Simulation summary

We ran r2SCAN shifted to the HSE06 gap on TlY2PuO8 (Cmmm, No. 65) and found that its direct-transition absorption onset at α = 1 × 10⁴ cm⁻¹ is 3.08 eV, its calculated blueshift of the absorption onset from the bandgap is 0.21 eV, its direct-transition absorption onset at α = 10 × 10⁴ cm⁻¹ is 3.31 eV, its direct optical absorption coefficient α at λ = 589 nm is 0.00 per μm and its limiting efficiency of a 0.5-micrometre-thick solar cell based on the direct absorption spectrum is 3.7 %.
When YBi2TaO7 (Imma, No. 74) is calculated with r2SCAN shifted to the HSE06 gap, the direct-transition absorption onset at α = 1 × 10⁴ cm⁻¹ is 3.66 eV, the calculated blueshift of the absorption onset from the bandgap is 0.29 eV, the direct-transition absorption onset at α = 10 × 10⁴ cm⁻¹ is 4.18 eV, the direct optical absorption coefficient α at λ = 589 nm is 0.00 per μm and the limiting efficiency of a 0.5-micrometre-thick solar cell based on the direct absorption spectrum is 0.8 %.
We ran r2SCAN+U shifted to the HSE06 gap on CsZnMoF6 (Imma, No. 74) and found that its direct-transition absorption onset at α = 1 × 10⁴ cm⁻¹ is 4.96 eV, its calculated blueshift of the absorption onset from the bandgap is 1.03 eV, its direct-transition absorption onset at α = 10 × 10⁴ cm⁻¹ is 7.38 eV, its direct optical absorption coefficient α at λ = 589 nm is 0.00 per μm and its limiting efficiency of a 0.5-micrometre-thick solar cell based on the direct absorption spectrum is 0.0 %.
When ZnMnSi4O10 (P4/ncc, No. 130) is calculated with r2SCAN+U shifted to the HSE06 gap, the direct-transition absorption onset at α = 1 × 10⁴ cm⁻¹ is 5.66 eV, the calculated blueshift of the absorption onset from the bandgap is 1.39 eV, the direct-transition absorption onset at α = 10 × 10⁴ cm⁻¹ is 7.30 eV, the direct optical absorption coefficient α at λ = 589 nm is 0.00 per μm and the limiting efficiency of a 0.5-micrometre-thick solar cell based on the direct absorption spectrum is 0.0 %.